First-principles data

At the PBEsol on rescaled r2SCAN geometries level, a freestanding 1.28-nm-thick (0001)-oriented thin film of tungsten monocarbide [P-6m2, no. 187] (9 atomic layers, W-terminated on both sides, ordered O adlayer of 6.8 atoms/nm² on the top surface) (remark: not checked against measurements) shows an adsorption energy per O atom (against ½ O2, negative if bound, without zero-point energy) of -4.82 eV.